DFT results

We ran PET-OMAD-S (machine-learned potential) on tetragonal Pd₂La₂Ca [P4/mbm, tetragonal] and found that its stiffness matrix element C44 is 23.67 GPa, its ν_VRH is 0.362, its isotropic aggregate V_P is 3.404 km s⁻¹, its polycrystalline transverse sound velocity is 1.582 km s⁻¹ and its Debye temperature (elastic) is 178.7 K. We ran r2SCAN meta-GGA on the (100) surface of Pd7CuAs2 [I4/mmm] (5.9 Å film) and found that its surface energy is 1.22 J/m^2. We ran r2SCAN meta-GGA on a sheet of CoTeBr [C2/m] (1 layer) and found that its VBM depth below vacuum is 5.60 eV. We ran r2SCAN meta-GGA on a (112̄0) slab of rhombohedral Zr₂S₃ [R3̄, rhombohedral] (9.2 Å film) and found that its surface energy is 0.83 J/m^2.